According to HSE06 hybrid DFT, a silicon–carbon divacancy (V(Si)–V(C)) in zinc-blende silicon carbide (3C polytype, charge 0, spin 1, about C3v symmetry, nucleus: C with 4 Si at 1.88 to 1.91 Å, 2.98 Å from the atom with the most spin, mean of 3 alike) has a principal ¹³C hyperfine coupling constant of smallest magnitude of 3.87 MHz, a principal ¹³C hyperfine coupling constant of intermediate magnitude of 3.93 MHz, an A(¹³C) principal value (largest in magnitude) of 8.06 MHz and a part of the ¹³C hyperfine constant a_iso due to core-electron spin polarization of -1.30 MHz.
At the HSE06 hybrid DFT level, interstitial C in C in Fd-3m (charge -1, spin 1/2, about C2v symmetry, nucleus: C with 4 C at 1.52 to 1.55 Å, 2.45 Å from the atom with the most spin, mean of 2 alike) shows a principal ¹³C hyperfine coupling constant of smallest magnitude of 14.5 MHz, a principal ¹³C hyperfine coupling constant of intermediate magnitude of 14.5 MHz, an A(¹³C) principal value (largest in magnitude) of 18.2 MHz and a part of the ¹³C hyperfine constant a_iso due to core-electron spin polarization of 0.29 MHz.
According to HSE06 hybrid DFT, the C-C pair (C(Si)–C(N)) in beta-silicon nitride (charge 0, spin 1/2, on the N site with 3 Si at a mean 1.73 Å, about Cs symmetry, nucleus: C with 1 C at 1.55 Å and 2 Si at 1.86 Å, part of the defect and with the most spin) has a principal ¹³C hyperfine coupling constant of smallest magnitude of 15.5 MHz, a principal ¹³C hyperfine coupling constant of intermediate magnitude of 16.3 MHz, an A(¹³C) principal value (largest in magnitude) of 227 MHz and a part of the ¹³C hyperfine constant a_iso due to core-electron spin polarization of -81.8 MHz.
At the HSE06 hybrid DFT level, the C-C pair (C(i)–C(i)) in c-silicon (charge -1, spin 1/2, about Cs symmetry, nucleus: C with 3 Si at 1.77 to 1.81 Å, part of the defect, 2.66 Å from the atom with the most spin) shows a principal ¹³C hyperfine coupling constant of smallest magnitude of -0.54 MHz, a principal ¹³C hyperfine coupling constant of intermediate magnitude of -0.82 MHz, an A(¹³C) principal value (largest in magnitude) of -2.32 MHz and a part of the ¹³C hyperfine constant a_iso due to core-electron spin polarization of -0.58 MHz.